Calculated properties

## SiO2 on (001)-oriented Si, O atom (bonded to 2 Si at 1.62 to 1.63 Å with an angle of 128°; 2.9 Å from the defect's centre; 2.1 Å into the amorphous SiO2 from the interface) at an O dangling bond (backed by one Si) with F in place of the O (charge 0; 3.9 Å into the amorphous SiO2 from the interface) in a stack
r²SCAN ΔSCF on HSE06 geometries results
remark: atoms' shifts narrowly missed their lab check; one small model of the interface
core-level O 1s binding-energy shift (relative to the mean line inside the amorphous SiO2 without the defect): -0.55 eV

## the gas-phase reaction Ru(acac)2(CO)2 → Ru(acac)2(CO) + CO, acac: acetylacetonate
ωB97M-V//PBE0-D3(BJ) results
remark: this method missed its lab check
reaction enthalpy at 298 K: 156.4 kJ/mol